DFT results

Within r²SCAN, Zn3AuLa (space group No. 63) is found to have a N(EF) including spin-orbit coupling of 0.77 per eV per atom.
Pt8Mg (space group No. 139) was studied in r²SCAN, where its N(EF) including spin-orbit coupling equals 1.02 per eV per atom and its E_coh with spin-orbit coupling equals 5.04 eV/atom.
Rh3BiH (space group Pm-3m) was studied in r²SCAN, where its N(EF) including spin-orbit coupling equals 0.61 per eV per atom.
ZnAg2SbS4 (space group No. 82) was studied in r²SCAN, where its N(EF) including spin-orbit coupling equals 0.30 per eV per atom.
Within r²SCAN, Rh9VTa2 (space group No. 123) is found to have a N(EF) including spin-orbit coupling of 0.48 per eV per atom and an E_coh with spin-orbit coupling of 6.15 eV/atom.
Within r²SCAN, NiPt14Sb (space group Cmmm) is found to have a N(EF) including spin-orbit coupling of 0.88 per eV per atom.
RuMoHf2 (space group No. 123) was studied in r²SCAN, where its N(EF) including spin-orbit coupling equals 0.75 per eV per atom.
Tm5Ir4Ge10 (space group P4/mbm) was studied in r²SCAN, where its N(EF) including spin-orbit coupling equals 0.35 per eV per atom.
Within r²SCAN, Au2Ag5Pd2 (space group No. 2) is found to have a N(EF) including spin-orbit coupling of 0.28 per eV per atom.
Ir2FeGe4 (space group No. 12) was studied in r²SCAN, where its N(EF) including spin-orbit coupling equals 0.31 per eV per atom.
Within r²SCAN, PtRh2Mg3 (space group No. 65) is found to have a N(EF) including spin-orbit coupling of 0.38 per eV per atom and an E_coh with spin-orbit coupling of 4.09 eV/atom.
Within r²SCAN, ordered Ta0.5Nb0.5Pt (space group No. 65) is found to have a N(EF) including spin-orbit coupling of 0.53 per eV per atom and an E_coh with spin-orbit coupling of 6.74 eV/atom.
Ga3Cu2NiZrHf2 (space group No. 38) was studied in r²SCAN, where its N(EF) including spin-orbit coupling equals 0.34 per eV per atom.
NiBa2Te2F2 (space group No. 115) was studied in r²SCAN, where its N(EF) including spin-orbit coupling equals 0.43 per eV per atom.
Ga2Au8Ge (space group No. 12) was studied in r²SCAN, where its N(EF) including spin-orbit coupling equals 0.29 per eV per atom.
Ca4Ag3Au (space group Pmm2) was studied in r²SCAN, where its N(EF) including spin-orbit coupling equals 0.61 per eV per atom.
B2 TlTb was studied in r²SCAN, where its N(EF) including spin-orbit coupling equals 0.67 per eV per atom.
Within r²SCAN, BiSc6As2Se3 (space group No. 12) is found to have a N(EF) including spin-orbit coupling of 0.43 per eV per atom.
Within r²SCAN, InNbTaC (space group No. 187) is found to have a N(EF) including spin-orbit coupling of 0.42 per eV per atom.
CuPt9Ti2 (space group No. 123) was studied in r²SCAN, where its N(EF) including spin-orbit coupling equals 0.80 per eV per atom and its E_coh with spin-orbit coupling equals 5.63 eV/atom.
SnTa2Hf (space group No. 11) was studied in r²SCAN, where its N(EF) including spin-orbit coupling equals 0.60 per eV per atom.
Within r²SCAN, La4AuGeN (space group Cmcm) is found to have a N(EF) including spin-orbit coupling of 0.18 per eV per atom.
Pt4Ca3Ge4 (space group No. 71) was studied in r²SCAN, where its N(EF) including spin-orbit coupling equals 0.40 per eV per atom.
Sn4Cu3MgCa2 (space group No. 115) was studied in r²SCAN, where its N(EF) including spin-orbit coupling equals 0.38 per eV per atom.
PtPd2Ni2Fe2 (space group No. 12) was studied in r²SCAN, where its N(EF) including spin-orbit coupling equals 0.71 per eV per atom.
Within r²SCAN, Li2AmN2 (space group P-3m1) is found to have a N(EF) including spin-orbit coupling of 0.21 per eV per atom.
NbHf3Sc3N8 (space group No. 166) was studied in r²SCAN, where its N(EF) including spin-orbit coupling equals 0.16 per eV per atom and its E_coh with spin-orbit coupling equals 6.87 eV/atom.
InRh4Ba2Sb3 (space group No. 115) was studied in r²SCAN, where its N(EF) including spin-orbit coupling equals 0.66 per eV per atom.
Within r²SCAN, Nb3Ta4Hf (space group No. 123) is found to have a N(EF) including spin-orbit coupling of 1.36 per eV per atom and an E_coh with spin-orbit coupling of 6.84 eV/atom.
SnZnSr2N (space group No. 11) was studied in r²SCAN+rVV10, where its N(EF) including spin-orbit coupling equals 0.42 per eV per atom.
Within r²SCAN, Ir2CeP2 (space group No. 129) is found to have a N(EF) including spin-orbit coupling of 0.55 per eV per atom.
Pd8Si2Sb (space group No. 12) was studied in r²SCAN, where its N(EF) including spin-orbit coupling equals 0.39 per eV per atom.